Simulation summary

* PtSnS₂Se₂, two-dimensional crystal: HSEsol (remark: doubtful) IP 6.56 eV
* Sn₂SO, two-dimensional crystal: GGA-PBEsol (remark: doubtful) IP 5.11 eV
* InS, two-dimensional crystal: PBEsol+D3 IP 6.41 eV
* MoW₂S₆, two-dimensional crystal, uniaxially strained by +4.8% along a shortest lattice vector: GGA-PBEsol IP 5.78 eV
* Zr2Se3S, sheet: GGA-PBEsol IP 5.67 eV
* CuTe₂Cl, two-dimensional crystal: HSE06+D3(BJ) IP 5.85 eV
* GeSe, two-dimensional crystal: HSEsol (remark: doubtful) IP 6.14 eV
* Ga₅AlSe₆, two-dimensional crystal, under an in-plane biaxial strain of -1.5%: r²SCAN (remark: doubtful) IP 6.11 eV
* SnSSe, sheet, +2% biaxial strain in its plane: HSE06@PBE IP 6.76 eV
* As₂Se₃, two-dimensional crystal: HSE06@PBE (remark: doubtful: the step to a band edge, which was taken from another method's bands, may not hold here) IP 5.54 eV
* MoSe₂, two-dimensional crystal, using the MoS₂ cell parameters: revPBE+SOC IP 4.95 eV
* MoSSe, sheet: GGA-PBEsol (remark: doubtful) IP 5.31 eV
* HfSSe, sheet, +0.8% biaxial strain in its plane: r²SCAN IP 6.22 eV
* ScFeCl6, sheet: GGA-PBE IP 7.33 eV
* Sb2SeTe2, sheet, -1% biaxial strain in its plane: GGA-PBE (remark: doubtful) IP 5.46 eV
* GeSb2S4, sheet: LDA (remark: doubtful) IP 6.20 eV
* CdNi2Br6, sheet: PBE+U IP 6.70 eV
* PtSe₂, two-dimensional crystal: RPBE IP 5.55 eV
* Bi₅SbTe₉, two-dimensional crystal: r²SCAN+rVV10 IP 5.42 eV
* GeSb₂Te₄, two-dimensional crystal: LDA (remark: doubtful) IP 4.77 eV
* ordered In₀.₅Ga₀.₅Se₀.₅Te₀.₅, two-dimensional crystal: rSCAN (remark: doubtful) IP 5.68 eV
* SnZrPtSe₆, two-dimensional crystal: HSEsol IP 6.21 eV
* AlBr3, sheet, on the lattice of IrBr3: HSEsol IP 7.88 eV
* HfS2, sheet: GGA-PBEsol IP 6.29 eV